Calculated properties

We ran r2SCAN+rVV10 on a polar Pca2_1 Hf0.5Zr0.5O2(001) slab between the Ta faces of two TaN(111) electrodes shorted together (8 cation planes thick, ordered alloy, rock-salt TaN strained to fit the film, abrupt single-domain model, polarization counted from cubic fluorite, with 1/2 O added and 1/2 H added for each outermost cation at its top interface, polarized away from the top interface, planes counted from the interface that the polarization points away from) (remark: not checked against measurements; an electrode reconstructed) and found that its DOS(E_F) of cation plane 7 is 0.0066 per eV per cation and its DOS(E_F) of cation plane 8 is 0.16 per eV per cation.